Relaxed structures from a DFT study of the aqueous cleavage of the Si-Si bond of Si(SiH3)F2-SiH3 (a cluster model of silicon) by OH⁻; 4 further explicit waters

They can include metastable forms and fragments. Learned potentials proposed many of the starting structures.

The reactants' complex (2 F, 15 H, 5 O and 3 Si atoms, charge -1, singlet), relaxed in B3LYP-D4 in a continuum of water:
25
pbc="F F F"
F -0.921 -1.63 3.103
Si 0.08 -0.79 2.091
F 1.26 -0.421 3.18
Si 0.986 -2.38 0.633
Si -1.055 1.198 1.603
O 1.719 0.641 0.498
O -1.979 -1.519 0.267
O 0.845 0.816 -1.926
O -1.436 -0.368 -2.13
O 0.444 3.395 -2.058
H 2.457 -2.464 0.852
H 0.74 -2.063 -0.791
H 0.415 -3.725 0.923
H -0.396 2.335 2.302
H -1.097 1.496 0.156
H -2.454 1.113 2.108
H 2.642 0.351 0.486
H -2.872 -1.244 0.524
H -1.821 -1.1 -0.62
H 1.481 0.503 -2.585
H 0.783 3.74 -1.22
H -0.511 0.08 -2.079
H -1.355 -1.044 -2.818
H 0.62 2.396 -2.016
H 1.425 0.685 -0.484

The products' complex (2 F, 15 H, 5 O and 3 Si atoms, charge -1, singlet), relaxed in B3LYP-D4 in a continuum of water:
25
pbc="F F F"
F -1.757 0.369 -1.698
Si -0.048 0.394 -1.357
F 1.669 0.416 -1.006
Si 0.485 1.195 -3.501
Si -2.946 -1.238 1.73
O -0.285 1.449 -0.06
O 3.362 0.821 1.081
O 0.682 -1.929 1.63
O -0.05 -1.259 -1.016
O 0.864 0.794 2.397
H 1.204 2.5 -3.416
H 1.408 0.257 -4.204
H -0.681 1.407 -4.405
H -4.412 -0.997 1.749
H -2.239 0.062 1.7
H -2.601 -2.03 0.525
H -1.219 1.666 0.08
H 3.857 0 1.227
H 2.807 0.642 0.291
H 0.729 -1.027 2.015
H 0.454 -1.758 0.691
H -0.926 -1.661 -1.115
H -2.564 -1.991 2.95
H 1.809 0.851 2.139
H 0.399 1.067 1.573

An intermediate (2 F, 15 H, 5 O and 3 Si atoms, charge -1, singlet), relaxed in B3LYP-D4 in a continuum of water:
25
pbc="F F F"
F -1.147 -1.021 -0.767
Si 0.55 -0.552 -1.203
F 2.177 -0.084 -1.655
Si 0.437 -2.247 -2.837
Si -0.142 1.664 -1.627
O -0.737 2.177 2.177
O 1.802 1.186 1.872
O -0.593 -1.967 2.311
O 1.101 -0.955 0.343
O -2.309 0.011 1.475
H 1.698 -2.475 -3.601
H -0.618 -1.941 -3.848
H 0.059 -3.558 -2.231
H 0.762 2.662 -0.984
H -0.082 1.946 -3.094
H -1.53 1.996 -1.194
H -0.843 2.944 1.594
H 0.199 1.882 2.048
H 2.373 1.769 1.349
H -0.185 -1.763 3.166
H -1.278 -1.266 2.177
H 0.451 -1.361 0.963
H 1.631 0.404 1.288
H -1.994 -0.268 0.589
H -1.779 0.817 1.688

An intermediate (2 F, 15 H, 5 O and 3 Si atoms, charge -1, singlet), relaxed in B3LYP-D4 in a continuum of water:
25
pbc="F F F"
F -0.54 2.773 -1.409
Si -0.552 1.341 -2.166
F -0.578 1.841 -3.716
Si -2.514 0.14 -1.774
Si -0.97 -2.453 1.598
O 0.868 0.597 -2.031
O 1.623 2.096 1.272
O 3.39 0.026 1.184
O -0.683 0.763 0.649
O 1.567 -1.306 -0.405
H -2.177 -1.209 -1.261
H -3.374 0.857 -0.802
H -3.263 -0.003 -3.052
H -0.49 -3.134 2.876
H -2.417 -2.227 2.024
H -1.208 -3.716 0.776
H 4.16 0.305 0.666
H 0.771 1.629 1.08
H 2.818 0.833 1.253
H 1.505 2.487 2.151
H 2.255 -0.902 0.179
H -1.439 1.142 1.123
H -0.66 -0.197 0.93
H 0.826 -1.554 0.208
H 1.082 -0.128 -1.356
